Computed values

r2SCAN+rVV10 with HSE06 band edges predicts that an InSe (0001) (P6_3/mmc)/orthorhombic BaSiO3 (001) heterostructure has a band offset VBM(film) − VBM(substrate) of 1.09 eV and a band offset CBM(film) − CBM(substrate) of -4.25 eV.

r2SCAN+rVV10 gives Pm-3m TiRe(110) on Pm-3m RuAl(110) a work of separation per unit area of 6.07 J m-2, a shortest interfacial contact distance of 2.60 Å and a contact potential difference V_CPD of 0.168 eV.

r2SCAN+rVV10 predicts that rutile RuO2 (110)/X1-La2SiO5 (010) (remark: this method failed a lab check: work of separation) has a work of separation per unit area of 0.939 J m-2.

r2SCAN+rVV10 gives tetragonal TiAl (110)/tetragonal Sr3Ti2O7 (001) (remark: this method failed a lab check: work of separation) a work of separation per unit area of 2.01 J m-2.